Relaxed structures from a DFT study of Te on Si's site near the interface of pseudomorphic Si0.75Ge0.25 on Si(001)

They can include metastable forms and reference structures, such as a clean host or a free molecule. Learned potentials proposed many of the starting structures, and made any amorphous part.

A periodic cell (Ge30Si209Te), relaxed in r2SCAN:
240
Lattice="12.174 0 0 0 12.174 0 0 0 32.9198" pbc="T T T"
Si 7.916 0.598 0.685
Si 11.564 1.853 0.691
Si 3.039 3.032 0.709
Si 6.681 4.286 0.688
Ge 10.345 5.474 0.711
Si 1.831 6.683 0.707
Si 5.471 7.924 0.705
Ge 9.123 9.133 0.711
Ge 0.63 10.308 0.689
Si 4.271 11.564 0.712
Ge 0.015 0.024 2.082
Si 3.662 1.214 2.074
Ge 7.312 2.442 2.078
Si 10.971 3.634 2.1
Si 2.409 4.849 2.058
Si 6.107 6.107 2.052
Si 9.751 7.307 2.114
Si 1.231 8.479 2.104
Si 4.857 9.737 2.082
Si 8.474 10.977 2.082
Ge 4.251 5.495 3.433
Si 7.912 6.708 3.431
Si 1.867 0.607 3.457
Si 5.472 1.796 3.453
Si 9.165 3.03 3.467
Si 0.606 4.273 3.454
Si 11.581 7.891 3.467
Si 3.04 9.134 3.46
Si 6.671 10.353 3.452
Ge 10.309 11.567 3.487
Si 6.091 0.002 4.83
Ge 8.534 4.876 4.844
Si 0.005 6.075 4.847
Si 3.612 7.317 4.833
Si 7.293 8.516 4.779
Si 10.972 9.706 4.814
Si 2.465 10.972 4.815
Si 9.726 1.244 4.878
Ge 1.217 2.43 4.856
Ge 4.873 3.624 4.867
Si 7.894 0.643 6.205
Si 10.384 5.462 6.24
Si 1.823 6.68 6.215
Ge 5.48 7.883 6.194
Ge 9.132 9.081 6.186
Ge 0.618 10.361 6.207
Si 4.262 11.614 6.187
Si 11.544 1.819 6.252
Si 3.035 3.045 6.271
Si 6.71 4.251 6.252
Si -0.001 0.018 7.624
Si 3.66 1.22 7.604
Si 7.311 2.437 7.605
Si 10.971 3.643 7.616
Si 2.43 4.873 7.607
Si 6.083 6.052 7.61
Si 9.714 7.249 7.598
Si 1.206 8.496 7.569
Ge 4.882 9.785 7.582
Ge 8.545 10.981 7.591
Si 1.835 0.614 8.962
Si 5.483 1.847 8.961
Si 9.143 3.021 8.969
Si 0.62 4.26 8.986
Si 4.262 5.443 8.968
Si 7.904 6.647 8.961
Ge 11.542 7.92 8.976
Ge 3.004 9.148 8.981
Si 6.714 10.367 8.969
Si 10.377 11.572 9.009
Si 1.245 2.432 10.331
Si 8.508 4.833 10.324
Si 0.006 6.076 10.349
Ge 7.33 8.523 10.341
Ge 6.121 0.025 10.364
Si 9.734 1.209 10.353
Si 4.869 3.642 10.355
Ge 3.659 7.27 10.384
Si 10.951 9.76 10.396
Si 2.378 10.983 10.365
Ge 11.591 1.792 11.734
Si 3.052 3.009 11.716
Si 6.716 4.209 11.704
Ge 10.32 5.506 11.727
Si 1.779 6.715 11.735
Si 5.503 7.916 11.742
Si 7.955 0.621 11.775
Si 9.138 9.162 11.768
Si 0.605 10.347 11.757
Ge 4.224 11.577 11.751
Si 2.214 4.792 12.959
Si 6.326 6.125 12.966
Si 7.306 2.431 13.13
Si 9.711 7.343 13.128
Si 1.237 8.533 13.115
Si 8.537 10.968 13.145
Si 3.623 1.233 13.152
Ge 10.93 3.645 13.163
Ge 4.892 9.716 13.176
Si 0.01 12.138 13.156
Si 1.821 0.586 14.514
Si 5.498 1.746 14.472
Si 9.074 3.06 14.541
Si 0.599 4.248 14.539
Te 4.252 5.5 14.499
Si 7.947 6.712 14.544
Ge 11.56 7.955 14.51
Si 3.007 9.16 14.531
Si 6.747 10.348 14.543
Si 10.356 11.558 14.517
Ge 9.714 1.216 15.913
Ge 1.209 2.414 15.921
Si 8.532 4.885 15.911
Ge 0.014 6.084 15.931
Si 7.321 8.524 15.909
Si 10.943 9.776 15.926
Si 2.42 10.966 15.91
Si 6.084 12.148 15.907
Ge 4.976 3.398 16.099
Si 3.57 7.535 16.101
Si 7.874 0.598 17.302
Si 11.545 1.827 17.323
Si 6.778 4.287 17.347
Si 10.331 5.473 17.308
Si 5.517 7.949 17.313
Si 9.13 9.134 17.286
Si 0.6 10.361 17.282
Si 4.25 11.563 17.269
Si 3.008 3.019 17.362
Si 1.811 6.708 17.363
Si 3.651 1.19 18.677
Si 7.321 2.426 18.68
Si 10.95 3.655 18.671
Si 2.438 4.874 18.687
Si 6.089 6.104 18.666
Si 9.734 7.312 18.655
Si 1.198 8.55 18.677
Si 4.87 9.761 18.661
Si 8.509 10.953 18.658
Si 12.168 12.172 18.665
Si 1.817 0.599 20.037
Si 5.479 1.831 20.025
Si 9.14 3.037 20.046
Si 0.602 4.266 20.032
Si 4.268 5.485 20.033
Si 7.916 6.708 20.026
Si 11.55 7.923 20.032
Si 3.042 9.14 20.02
Si 6.695 10.358 20.034
Si 10.338 11.563 20.02
Si 6.091 0.01 21.39
Si 9.746 1.21 21.394
Si 1.216 2.436 21.385
Si 4.872 3.655 21.388
Si 8.519 4.874 21.383
Si 12.169 6.095 21.385
Si 3.649 7.314 21.383
Si 7.3 8.528 21.389
Si 10.941 9.744 21.39
Si 2.432 10.952 21.394
Si 7.915 0.613 22.749
Si 11.569 1.824 22.748
Si 3.041 3.048 22.742
Si 6.697 4.264 22.744
Si 10.345 5.482 22.742
Si 1.823 6.701 22.74
Si 5.475 7.917 22.744
Si 0.601 10.345 22.744
Si 4.261 11.571 22.743
Si 9.122 9.136 22.75
Si 0.001 -0.001 24.107
Si 3.651 1.222 24.101
Si 7.306 2.438 24.105
Si 10.955 3.654 24.102
Si 2.432 4.874 24.099
Si 6.085 6.09 24.102
Si 9.736 7.306 24.104
Si 1.212 8.523 24.104
Si 4.868 9.744 24.101
Si 8.517 10.961 24.11
Si 1.827 0.612 25.462
Si 5.478 1.828 25.459
Si 9.131 3.045 25.464
Si 0.607 4.265 25.46
Si 4.259 5.48 25.458
Si 7.912 6.696 25.462
Si 11.562 7.913 25.464
Si 3.041 9.135 25.458
Si 6.691 10.35 25.465
Si 10.347 11.568 25.465
Si 6.083 0.002 26.821
Si 9.739 1.22 26.824
Si 1.217 2.439 26.819
Si 4.868 3.653 26.816
Si 8.519 4.869 26.82
Si 12.171 6.088 26.821
Si 3.65 7.307 26.814
Si 7.305 8.522 26.819
Si 10.956 9.741 26.821
Si 2.436 10.96 26.819
Si 7.909 0.609 28.177
Si 11.567 1.831 28.18
Si 3.045 3.046 28.176
Si 6.692 4.258 28.177
Si 10.345 5.475 28.178
Si 1.827 6.699 28.174
Si 5.478 7.91 28.171
Si 9.13 9.133 28.178
Si 0.611 10.35 28.175
Si 4.258 11.568 28.181
Si 0.005 0.002 29.534
Si 3.651 1.222 29.539
Si 7.298 2.432 29.538
Si 10.956 3.654 29.544
Si 2.437 4.874 29.533
Si 6.079 6.084 29.533
Si 9.734 7.302 29.532
Si 1.221 8.525 29.534
Si 4.873 9.735 29.529
Si 8.521 10.96 29.538
Si 1.828 0.61 30.898
Si 5.474 1.827 30.904
Si 9.124 3.039 30.896
Si 0.616 4.265 30.895
Si 4.256 5.48 30.901
Si 7.903 6.696 30.887
Si 11.564 7.908 30.881
Si 3.054 9.125 30.892
Si 6.692 10.349 30.891
Si 10.352 11.573 30.889
Si 8.496 4.866 32.239
Si 0.02 6.097 32.246
Si 7.276 8.514 32.243
Si 10.954 9.735 32.222
Si 2.473 10.96 32.241
Si 9.743 1.218 32.26
Si 1.22 2.438 32.256
Si 4.858 3.653 32.264
Si 3.65 7.304 32.267
Si 6.087 12.17 32.258

A periodic cell (Ge30Si209Te, charge +2), relaxed in HSE06:
240
Lattice="12.174 0 0 0 12.174 0 0 0 32.9198" pbc="T T T"
Si 7.915 0.599 0.678
Si 11.564 1.855 0.684
Si 3.038 3.031 0.703
Si 6.679 4.288 0.681
Ge 10.344 5.475 0.706
Si 1.83 6.684 0.701
Si 5.469 7.927 0.699
Ge 9.12 9.135 0.706
Ge 0.63 10.307 0.682
Si 4.27 11.565 0.707
Si 2.406 4.849 2.05
Si 6.107 6.11 2.043
Ge 0.013 0.025 2.076
Si 3.66 1.215 2.069
Ge 7.311 2.444 2.071
Si 10.97 3.633 2.095
Si 9.752 7.309 2.11
Si 1.231 8.478 2.099
Si 4.856 9.739 2.077
Si 8.47 10.979 2.077
Si 5.47 1.796 3.448
Si 0.603 4.276 3.447
Ge 4.249 5.497 3.424
Si 7.912 6.71 3.423
Si 6.668 10.355 3.447
Si 1.866 0.61 3.453
Si 9.165 3.029 3.463
Si 11.582 7.893 3.463
Si 3.04 9.136 3.454
Ge 10.305 11.569 3.484
Si 6.089 0.004 4.824
Ge 8.535 4.878 4.838
Si 0.004 6.077 4.842
Si 3.609 7.319 4.825
Si 7.294 8.518 4.77
Si 10.974 9.708 4.812
Si 2.468 10.975 4.809
Si 9.721 1.246 4.88
Ge 1.21 2.434 4.854
Ge 4.869 3.626 4.861
Si 7.887 0.645 6.204
Si 6.709 4.25 6.246
Si 10.385 5.462 6.236
Si 1.821 6.683 6.208
Ge 5.479 7.884 6.184
Ge 9.133 9.079 6.182
Ge 0.62 10.369 6.204
Si 4.261 11.619 6.183
Si 11.536 1.823 6.255
Si 3.031 3.047 6.268
Si 12.171 0.026 7.626
Si 3.656 1.225 7.603
Si 7.306 2.44 7.604
Si 10.962 3.648 7.62
Si 2.425 4.876 7.602
Si 6.082 6.052 7.602
Si 9.717 7.245 7.596
Si 1.207 8.498 7.562
Ge 4.884 9.787 7.577
Ge 8.546 10.98 7.589
Si 1.834 0.621 8.966
Si 5.479 1.849 8.96
Si 9.133 3.021 8.974
Si 0.617 4.263 8.982
Si 4.261 5.443 8.956
Si 7.902 6.644 8.954
Ge 11.545 7.926 8.975
Ge 3.004 9.154 8.977
Si 6.715 10.367 8.971
Si 10.376 11.575 9.01
Si 1.242 2.439 10.332
Si 4.864 3.649 10.348
Si 8.501 4.838 10.325
Si 0.005 6.077 10.346
Ge 7.338 8.518 10.339
Ge 6.123 0.028 10.362
Si 9.731 1.21 10.354
Ge 3.66 7.266 10.371
Si 10.954 9.764 10.397
Si 2.373 10.987 10.362
Ge 11.59 1.786 11.734
Si 3.059 3.006 11.717
Si 6.704 4.208 11.711
Ge 10.318 5.51 11.723
Si 1.784 6.719 11.739
Si 5.493 7.925 11.739
Ge 4.223 11.581 11.742
Si 7.955 0.623 11.776
Si 9.14 9.169 11.768
Si 0.605 10.349 11.757
Si 2.24 4.801 12.992
Si 6.292 6.132 13
Si 7.317 2.434 13.137
Si 9.713 7.348 13.124
Si 1.223 8.534 13.121
Si 8.54 10.975 13.148
Si 3.622 1.229 13.161
Ge 10.93 3.646 13.157
Ge 4.895 9.728 13.182
Si 0.011 12.132 13.16
Si 1.825 0.571 14.518
Si 5.502 1.745 14.47
Si 9.086 3.059 14.547
Te 4.255 5.49 14.51
Ge 11.55 7.961 14.517
Si 3.005 9.157 14.526
Si 6.747 10.363 14.548
Si 10.357 11.557 14.52
Si 0.593 4.241 14.554
Si 7.952 6.718 14.556
Ge 9.717 1.213 15.921
Ge 1.21 2.396 15.926
Si 8.54 4.882 15.912
Ge 0.007 6.089 15.932
Si 7.324 8.541 15.91
Si 10.941 9.781 15.934
Si 2.42 10.959 15.922
Si 6.086 12.15 15.921
Ge 4.962 3.422 16.084
Si 3.595 7.492 16.061
Si 7.878 0.596 17.312
Si 11.543 1.823 17.336
Si 10.333 5.47 17.318
Si 5.529 7.94 17.314
Si 9.135 9.134 17.296
Si 0.598 10.361 17.291
Si 4.252 11.56 17.277
Si 2.999 3.017 17.374
Si 6.782 4.294 17.353
Si 1.819 6.694 17.361
Si 3.657 1.184 18.689
Si 7.318 2.422 18.688
Si 10.949 3.653 18.679
Si 2.446 4.872 18.704
Si 6.087 6.101 18.683
Si 9.739 7.31 18.66
Si 1.21 8.55 18.677
Si 4.867 9.758 18.669
Si 8.51 10.951 18.665
Si 12.17 12.17 18.674
Si 1.818 0.599 20.039
Si 5.48 1.827 20.036
Si 9.137 3.038 20.048
Si 0.601 4.263 20.038
Si 4.271 5.482 20.049
Si 7.921 6.707 20.033
Si 11.559 7.915 20.029
Si 3.044 9.138 20.029
Si 6.696 10.35 20.034
Si 10.339 11.561 20.025
Si 6.09 0.001 21.393
Si 9.742 1.208 21.395
Si 1.218 2.434 21.39
Si 4.873 3.65 21.398
Si 8.519 4.872 21.39
Si 12.173 6.093 21.391
Si 3.651 7.313 21.392
Si 7.301 8.525 21.394
Si 10.95 9.74 21.388
Si 2.435 10.955 21.398
Si 11.567 1.824 22.749
Si 3.041 3.046 22.748
Si 10.346 5.48 22.746
Si 1.825 6.7 22.747
Si 0.604 10.346 22.747
Si 4.262 11.568 22.749
Si 7.915 0.606 22.751
Si 6.699 4.261 22.752
Si 5.478 7.915 22.751
Si 9.129 9.131 22.75
Si 0 -0.001 24.107
Si 3.651 1.22 24.105
Si 7.306 2.433 24.107
Si 10.956 3.652 24.104
Si 2.433 4.872 24.104
Si 6.085 6.088 24.106
Si 9.738 7.304 24.105
Si 1.214 8.523 24.107
Si 4.87 9.742 24.106
Si 8.522 10.956 24.11
Si 1.826 0.611 25.462
Si 5.478 1.826 25.461
Si 9.131 3.042 25.463
Si 0.607 4.264 25.461
Si 4.259 5.479 25.461
Si 7.913 6.694 25.462
Si 11.563 7.913 25.464
Si 3.042 9.134 25.46
Si 6.695 10.347 25.464
Si 10.348 11.567 25.465
Si 6.084 0 26.819
Si 9.74 1.219 26.824
Si 1.217 2.438 26.819
Si 4.869 3.652 26.817
Si 8.519 4.866 26.82
Si 12.172 6.087 26.821
Si 3.651 7.306 26.814
Si 7.306 8.52 26.819
Si 10.957 9.74 26.821
Si 2.435 10.96 26.818
Si 7.909 0.609 28.176
Si 11.567 1.831 28.179
Si 3.045 3.046 28.175
Si 6.692 4.257 28.176
Si 10.344 5.474 28.176
Si 1.827 6.699 28.173
Si 5.478 7.91 28.169
Si 9.13 9.132 28.177
Si 0.611 10.35 28.174
Si 4.259 11.567 28.178
Si 0.005 0.002 29.53
Si 3.652 1.222 29.536
Si 7.298 2.431 29.536
Si 10.956 3.654 29.541
Si 2.437 4.874 29.53
Si 6.078 6.084 29.53
Si 9.733 7.301 29.528
Si 1.221 8.525 29.531
Si 4.872 9.735 29.524
Si 8.521 10.96 29.534
Si 1.828 0.61 30.892
Si 5.473 1.827 30.901
Si 9.124 3.039 30.891
Si 0.616 4.265 30.89
Si 4.256 5.48 30.897
Si 7.902 6.696 30.881
Si 11.564 7.908 30.875
Si 3.054 9.125 30.887
Si 6.691 10.349 30.887
Si 10.352 11.574 30.884
Si 1.22 2.438 32.249
Si 8.494 4.866 32.232
Si 0.02 6.098 32.24
Si 7.274 8.515 32.237
Si 10.953 9.735 32.214
Si 2.475 10.961 32.235
Si 9.743 1.218 32.255
Si 4.856 3.654 32.259
Si 3.65 7.304 32.262
Si 6.086 12.171 32.254

A periodic cell (Ge30Si209Te, charge +2), relaxed in HSE06:
240
Lattice="12.174 0 0 0 12.174 0 0 0 32.9198" pbc="T T T"
Si 7.915 0.599 0.678
Si 11.564 1.855 0.684
Si 3.038 3.031 0.703
Si 6.679 4.288 0.681
Ge 10.344 5.475 0.706
Si 1.83 6.684 0.701
Si 5.469 7.927 0.698
Ge 9.12 9.135 0.705
Ge 0.63 10.307 0.682
Si 4.27 11.565 0.707
Si 2.406 4.849 2.049
Si 6.107 6.11 2.043
Ge 0.014 0.026 2.075
Si 3.66 1.215 2.069
Ge 7.311 2.444 2.071
Si 10.97 3.633 2.095
Si 9.752 7.31 2.11
Si 1.232 8.478 2.098
Si 4.856 9.739 2.076
Si 8.47 10.98 2.077
Si 5.47 1.796 3.448
Si 0.603 4.276 3.447
Ge 4.249 5.497 3.424
Si 7.911 6.711 3.423
Si 6.668 10.355 3.447
Si 1.866 0.61 3.453
Si 9.165 3.029 3.463
Si 11.582 7.893 3.463
Si 3.04 9.136 3.453
Ge 10.306 11.57 3.484
Si 6.089 0.004 4.825
Ge 8.534 4.879 4.837
Si 0.005 6.077 4.841
Si 3.609 7.319 4.825
Si 7.294 8.518 4.771
Si 10.975 9.708 4.811
Si 2.469 10.975 4.809
Si 9.721 1.246 4.88
Ge 1.21 2.434 4.853
Ge 4.869 3.626 4.861
Si 7.887 0.644 6.205
Si 6.709 4.25 6.246
Si 10.384 5.463 6.234
Si 1.821 6.682 6.207
Ge 5.479 7.884 6.185
Ge 9.134 9.08 6.181
Ge 0.621 10.368 6.204
Si 4.262 11.618 6.183
Si 11.536 1.823 6.254
Si 3.031 3.047 6.268
Si 12.171 0.025 7.625
Si 3.656 1.224 7.603
Si 7.306 2.441 7.604
Si 10.961 3.649 7.618
Si 2.426 4.876 7.602
Si 6.083 6.052 7.602
Si 9.719 7.247 7.595
Si 1.207 8.498 7.562
Ge 4.885 9.787 7.578
Ge 8.546 10.979 7.591
Si 1.834 0.621 8.966
Si 5.479 1.849 8.96
Si 9.133 3.022 8.973
Si 0.615 4.265 8.979
Si 4.262 5.443 8.957
Si 7.903 6.647 8.951
Ge 11.547 7.925 8.977
Ge 3.003 9.153 8.977
Si 6.713 10.366 8.975
Si 10.377 11.575 9.009
Si 1.237 2.44 10.327
Si 4.865 3.648 10.348
Si 8.505 4.843 10.32
Si 0.009 6.077 10.349
Ge 7.337 8.515 10.344
Ge 6.122 0.03 10.364
Si 9.732 1.21 10.353
Ge 3.661 7.265 10.372
Si 10.953 9.764 10.398
Si 2.372 10.986 10.362
Ge 11.59 1.786 11.733
Si 3.053 3.006 11.711
Si 6.709 4.212 11.705
Ge 10.32 5.511 11.724
Si 1.788 6.718 11.744
Si 5.491 7.923 11.746
Ge 4.221 11.579 11.742
Si 7.956 0.624 11.776
Si 9.14 9.17 11.77
Si 0.604 10.348 11.757
Si 2.241 4.796 12.996
Si 6.297 6.13 13.003
Si 3.596 1.226 13.148
Si 7.34 2.447 13.125
Si 9.714 7.349 13.124
Si 1.223 8.534 13.123
Ge 10.937 3.648 13.156
Ge 4.893 9.729 13.186
Si 8.537 10.975 13.15
Si 0.004 12.129 13.16
Si 1.816 0.568 14.518
Ge 5.492 1.778 14.498
Si 9.096 3.062 14.547
Te 4.261 5.478 14.53
Ge 11.55 7.961 14.518
Si 3.005 9.154 14.527
Si 10.353 11.556 14.521
Si 0.596 4.241 14.557
Si 7.955 6.718 14.559
Si 6.746 10.362 14.552
Ge 9.721 1.214 15.921
Ge 1.222 2.399 15.928
Si 8.529 4.878 15.913
Ge 0.002 6.087 15.934
Si 7.323 8.54 15.911
Si 10.941 9.781 15.936
Si 2.422 10.959 15.924
Si 6.094 12.133 15.946
Si 4.942 3.482 16.08
Si 3.592 7.493 16.069
Si 7.886 0.593 17.32
Si 11.55 1.826 17.336
Si 6.747 4.286 17.332
Si 10.325 5.467 17.318
Si 5.529 7.941 17.318
Si 9.134 9.134 17.298
Si 0.599 10.361 17.291
Si 4.251 11.555 17.285
Si 3.033 3.033 17.354
Si 1.814 6.693 17.364
Si 3.663 1.193 18.681
Si 7.309 2.425 18.68
Si 10.949 3.652 18.679
Si 2.448 4.87 18.702
Si 6.085 6.097 18.681
Si 9.738 7.309 18.661
Si 1.208 8.551 18.679
Si 4.866 9.755 18.676
Si 8.515 10.948 18.671
Si 12.171 12.171 18.674
Si 1.822 0.606 20.032
Si 5.481 1.827 20.037
Si 9.131 3.04 20.041
Si 0.602 4.262 20.036
Si 4.27 5.483 20.05
Si 7.919 6.704 20.031
Si 11.558 7.915 20.029
Si 3.043 9.136 20.033
Si 6.697 10.349 20.036
Si 10.344 11.56 20.028
Si 6.09 0.001 21.394
Si 9.739 1.21 21.391
Si 1.218 2.434 21.389
Si 4.873 3.65 21.397
Si 8.519 4.872 21.388
Si 0 6.092 21.39
Si 3.65 7.312 21.396
Si 7.301 8.523 21.393
Si 10.952 9.74 21.39
Si 2.437 10.96 21.394
Si 11.565 1.825 22.746
Si 3.041 3.046 22.748
Si 10.347 5.479 22.745
Si 1.824 6.699 22.749
Si 9.129 9.131 22.75
Si 0.606 10.348 22.746
Si 4.262 11.569 22.749
Si 7.915 0.607 22.751
Si 6.698 4.261 22.751
Si 5.478 7.915 22.752
Si -0.001 0.001 24.105
Si 3.651 1.22 24.105
Si 7.306 2.433 24.106
Si 10.956 3.653 24.102
Si 2.433 4.872 24.105
Si 6.086 6.087 24.107
Si 9.738 7.304 24.105
Si 1.215 8.525 24.106
Si 4.87 9.742 24.106
Si 8.522 10.956 24.109
Si 1.825 0.612 25.461
Si 5.478 1.827 25.46
Si 9.131 3.042 25.462
Si 0.607 4.263 25.461
Si 4.259 5.479 25.461
Si 7.914 6.694 25.462
Si 11.563 7.914 25.462
Si 3.042 9.134 25.46
Si 6.695 10.348 25.464
Si 10.348 11.567 25.465
Si 6.084 0 26.819
Si 9.74 1.219 26.823
Si 1.217 2.438 26.819
Si 4.869 3.652 26.817
Si 8.519 4.866 26.819
Si 12.172 6.088 26.82
Si 3.651 7.306 26.814
Si 7.306 8.521 26.818
Si 10.957 9.74 26.82
Si 2.435 10.96 26.817
Si 7.909 0.609 28.175
Si 11.567 1.831 28.179
Si 3.045 3.046 28.175
Si 6.692 4.258 28.176
Si 10.345 5.475 28.175
Si 1.827 6.699 28.173
Si 5.478 7.91 28.169
Si 9.13 9.133 28.177
Si 0.611 10.35 28.174
Si 4.258 11.567 28.177
Si 0.005 0.002 29.53
Si 3.652 1.222 29.535
Si 7.298 2.432 29.535
Si 10.956 3.654 29.541
Si 2.437 4.874 29.529
Si 6.078 6.084 29.529
Si 9.733 7.301 29.528
Si 1.221 8.525 29.531
Si 4.872 9.735 29.524
Si 8.52 10.96 29.534
Si 1.828 0.61 30.892
Si 5.474 1.827 30.901
Si 9.124 3.039 30.891
Si 0.616 4.265 30.89
Si 4.256 5.48 30.897
Si 7.902 6.697 30.881
Si 11.564 7.908 30.875
Si 3.054 9.125 30.887
Si 6.691 10.35 30.886
Si 10.351 11.574 30.883
Si 1.22 2.438 32.249
Si 8.494 4.866 32.232
Si 0.02 6.098 32.24
Si 7.274 8.515 32.236
Si 10.953 9.735 32.214
Si 2.475 10.961 32.234
Si 9.743 1.219 32.254
Si 4.856 3.654 32.259
Si 3.65 7.304 32.262
Si 6.086 12.171 32.253
